First-principles data

amorphous InGaZnO4 generated with a cooling rate of 270 K/ps, O atom (bonded to 2 In and 2 Ga; 3.42 Å from the defect) at interstitial H (charge -1; as H on metal; nearest metals Zn at 1.6 Å, In at 1.8 Å, Zn at 3.0 Å, Ga at 3.2 Å and In at 3.3 Å) by r²SCAN (remark: not checked against measurements; a learned potential made the glass; usually not the lowest form at this charge; includes a lasting rearrangement of the glass; without the cell's charged background, about 0.2 eV higher per unit of positive charge; with the core hole its sign may differ) => initial-state O 1s binding-energy shift (relative to its element's mean in the defect-free film) -0.01 eV, initial-state O 1s binding-energy shift (relative to the same atom without the defect) -0.04 eV